formula	space group	theory	result
SO2ClF	Pca21	r2SCAN+rVV10	electron density of states mass 1.4 m_e; effective density of conduction states at 300 K 4.3e+19 per cm³; distance to the next conduction band 0.08 eV; hole mass 21 m_e; hole density of states mass 19 m_e; effective density of valence states at 300 K 2e+21 per cm³
MgCrO3	P-1	r2SCAN+U	electron density of states mass 3.5 m_e; effective density of conduction states at 300 K 1.6e+20 per cm³; distance to the next conduction band of its spin 0.16 eV; distance to the conduction bottom of the other spin 1.56 eV; hole mass 3.4 m_e; hole density of states mass 3.4 m_e
LiAc(CO3)2	C2/c	r²SCAN	electron density of states mass 4.6 m_e; effective density of conduction states at 300 K 2.5e+20 per cm³; distance to the next conduction band 0.00 eV; hole mass 8.0 m_e; hole density of states mass 12 m_e; effective density of valence states at 300 K 1e+21 per cm³
Li2CuCo2O6	C2/m	r2SCAN+U	electron density of states mass 15 m_e; effective density of conduction states at 300 K 1.5e+21 per cm³; distance to the next conduction band of its spin 0.34 eV; hole mass 6.4 m_e; hole density of states mass 7.8 m_e; effective density of valence states at 300 K 5.5e+20 per cm³
CaYBiSe4	P2/m	r2SCAN+rVV10	electron density of states mass 0.96 m_e; effective density of conduction states at 300 K 2.4e+19 per cm³; distance to the next conduction band 0.86 eV; hole mass 0.52 m_e; hole density of states mass 0.65 m_e; effective density of valence states at 300 K 1.3e+19 per cm³
olivine MgMnGeO4	-	r2SCAN+U	electron density of states mass 0.38 m_e; effective density of conduction states at 300 K 5.9e+18 per cm³; distance to the next conduction band of its spin 1.40 eV; hole mass 22 m_e; hole density of states mass 24 m_e; effective density of valence states at 300 K 3e+21 per cm³
4H-BaSrMn2O6	-	r2SCAN+U	electron density of states mass 3.2 m_e; effective density of conduction states at 300 K 1.4e+20 per cm³; distance to the next conduction band of its spin 0.00 eV; hole mass 2.0 m_e; hole density of states mass 1.8 m_e; effective density of valence states at 300 K 6.1e+19 per cm³
Li2CaNpTe4	P2/m	r2SCAN+rVV10	electron density of states mass 3.4 m_e; effective density of conduction states at 300 K 1.6e+20 per cm³; distance to the next conduction band of its spin 0.02 eV; hole mass 1.1 m_e; hole density of states mass 3.4 m_e; effective density of valence states at 300 K 1.6e+20 per cm³
MnGa2TeO8	Cmmm	r2SCAN+U	electron density of states mass 8.3 m_e; effective density of conduction states at 300 K 6e+20 per cm³; distance to the next conduction band of its spin 0.29 eV; hole mass 1.8 m_e; hole density of states mass 1.8 m_e; effective density of valence states at 300 K 5.9e+19 per cm³
NdCdCr2O8	I-4m2	r2SCAN+U	electron density of states mass 1.7 m_e; effective density of conduction states at 300 K 5.6e+19 per cm³; distance to the next conduction band of its spin 0.28 eV; hole mass 23 m_e; hole density of states mass 15 m_e; effective density of valence states at 300 K 1.5e+21 per cm³
PdGeF6	P-31c	r²SCAN	electron density of states mass 22 m_e; effective density of conduction states at 300 K 2.6e+21 per cm³; distance to the next conduction band of its spin 0.06 eV; hole mass 18 m_e; hole density of states mass 26 m_e; effective density of valence states at 300 K 3.4e+21 per cm³
LiTlPuCl6	P-31c	r2SCAN+rVV10	electron density of states mass 11 m_e; effective density of conduction states at 300 K 9.6e+20 per cm³; distance to the next conduction band of its spin 0.00 eV; distance to the conduction bottom of the other spin 1.06 eV; hole mass 2.6 m_e; hole density of states mass 2.9 m_e
Sr2Ag2TeSeF2	P4mm	r²SCAN	electron density of states mass 0.30 m_e; effective density of conduction states at 300 K 4.1e+18 per cm³; distance to the next conduction band 1.81 eV; hole mass 0.74 m_e; hole density of states mass 4.3 m_e; effective density of valence states at 300 K 2.2e+20 per cm³
Na3Li3CrBr8	C2/m	r2SCAN+U+rVV10	electron density of states mass 2.8 m_e; effective density of conduction states at 300 K 1.2e+20 per cm³; distance to the next conduction band of its spin 3.26 eV; distance to the conduction bottom of the other spin 2.21 eV; hole mass 3.3 m_e; hole density of states mass 2.0 m_e
Ag3Mg2SbO6	P3112	r²SCAN	electron density of states mass 0.48 m_e; effective density of conduction states at 300 K 8.2e+18 per cm³; distance to the next conduction band 0.62 eV; hole mass 1.9 m_e; hole density of states mass 11 m_e; effective density of valence states at 300 K 9.6e+20 per cm³
C12H14N4O3	P-1	r2SCAN+rVV10	electron density of states mass 8.3 m_e; effective density of conduction states at 300 K 6e+20 per cm³; distance to the next conduction band 0.02 eV; hole mass 19 m_e; hole density of states mass 12 m_e; effective density of valence states at 300 K 1e+21 per cm³
ordered Cs0.25Rb0.75H	I4/mmm	r2SCAN+rVV10	electron density of states mass 0.79 m_e; effective density of conduction states at 300 K 1.8e+19 per cm³; distance to the next conduction band 0.28 eV; hole mass 0.97 m_e; hole density of states mass 1.5 m_e; effective density of valence states at 300 K 4.4e+19 per cm³
K2LaHoS4	P2/m	r2SCAN+rVV10	electron density of states mass 0.88 m_e; effective density of conduction states at 300 K 2.1e+19 per cm³; distance to the next conduction band 0.08 eV; hole mass 1.1 m_e; hole density of states mass 1.5 m_e; effective density of valence states at 300 K 4.7e+19 per cm³
tetracalcium aluminoferrite (Ca2FeAlO5)	Pnma	r2SCAN+U	electron density of states mass 23 m_e; effective density of conduction states at 300 K 2.7e+21 per cm³; distance to the next conduction band of its spin 0.00 eV; hole mass 1.3 m_e; hole density of states mass 2.9 m_e; effective density of valence states at 300 K 1.3e+20 per cm³
SrCrTi(PO4)3	R3c	r2SCAN+U	electron density of states mass 9.0 m_e; effective density of conduction states at 300 K 6.7e+20 per cm³; distance to the next conduction band of its spin 0.00 eV; hole density of states mass 27 m_e; effective density of valence states at 300 K 3.5e+21 per cm³; distance to the next valence band of its spin 0.00 eV
Ba3HfZr2O9	P-3m1	r²SCAN	electron density of states mass 1.5 m_e; effective density of conduction states at 300 K 4.6e+19 per cm³; distance to the next conduction band 0.00 eV; hole mass 2.0 m_e; hole density of states mass 6.8 m_e; effective density of valence states at 300 K 4.5e+20 per cm³
Bi6MgO4(PO4)4	P-1	r²SCAN	electron density of states mass 1.7 m_e; effective density of conduction states at 300 K 5.6e+19 per cm³; distance to the next conduction band 0.29 eV; hole mass 5.1 m_e; hole density of states mass 8.7 m_e; effective density of valence states at 300 K 6.4e+20 per cm³
NaSmSe2	R-3m	r2SCAN+rVV10	electron density of states mass 1.2 m_e; effective density of conduction states at 300 K 3.5e+19 per cm³; distance to the next conduction band 2.43 eV; hole mass 1.0 m_e; hole density of states mass 2.1 m_e; effective density of valence states at 300 K 7.7e+19 per cm³
Sm2US5	Pnma	r²SCAN	electron density of states mass 0.51 m_e; effective density of conduction states at 300 K 9.1e+18 per cm³; distance to the next conduction band of its spin 0.13 eV; distance to the conduction bottom of the other spin 0.36 eV; hole mass 2.8 m_e; hole density of states mass 2.5 m_e
KSmSe2	R-3m	r2SCAN+rVV10	electron density of states mass 1.3 m_e; effective density of conduction states at 300 K 3.9e+19 per cm³; distance to the next conduction band 2.31 eV; hole mass 0.71 m_e; hole density of states mass 1.4 m_e; effective density of valence states at 300 K 4e+19 per cm³
AgMnPdO4	Imma	r2SCAN+U	electron density of states mass 0.67 m_e; effective density of conduction states at 300 K 1.4e+19 per cm³; distance to the next conduction band of its spin 0.63 eV; hole mass 1.9 m_e; hole density of states mass 2.8 m_e; effective density of valence states at 300 K 1.2e+20 per cm³
Sr22Nb10O47	P1	r²SCAN	electron density of states mass 3.0 m_e; effective density of conduction states at 300 K 1.3e+20 per cm³; distance to the next conduction band 0.26 eV; hole mass 10 m_e; hole density of states mass 3.6 m_e; effective density of valence states at 300 K 1.7e+20 per cm³
Tl2Cu2ZrSe4	C2/m	r²SCAN	electron density of states mass 0.61 m_e; effective density of conduction states at 300 K 1.2e+19 per cm³; distance to the next conduction band 0.95 eV; hole mass 0.83 m_e; hole density of states mass 1.7 m_e; effective density of valence states at 300 K 5.6e+19 per cm³
ZrPtGe	F-43m	r²SCAN	electron density of states mass 2.4 m_e; effective density of conduction states at 300 K 9.5e+19 per cm³; distance to the next conduction band 0.42 eV; hole mass 0.69 m_e; hole density of states mass 2.5 m_e; effective density of valence states at 300 K 9.7e+19 per cm³
K2Mg2Si2O7	P-31m	r²SCAN	electron density of states mass 0.42 m_e; effective density of conduction states at 300 K 6.9e+18 per cm³; distance to the next conduction band 2.01 eV; hole mass 3.5 m_e; hole density of states mass 15 m_e; effective density of valence states at 300 K 1.4e+21 per cm³
CsGdS2	P6_3/mmc	r2SCAN+rVV10	electron density of states mass 1.0 m_e; effective density of conduction states at 300 K 2.5e+19 per cm³; distance to the next conduction band of its spin 0.00 eV; hole mass 1.5 m_e; hole density of states mass 3.9 m_e; effective density of valence states at 300 K 1.9e+20 per cm³
bismuth metasilicate (Bi2SiO5)	C2/c	r²SCAN	electron density of states mass 1.6 m_e; effective density of conduction states at 300 K 5.2e+19 per cm³; distance to the next conduction band 0.28 eV; hole mass 5.5 m_e; hole density of states mass 9.3 m_e; effective density of valence states at 300 K 7.1e+20 per cm³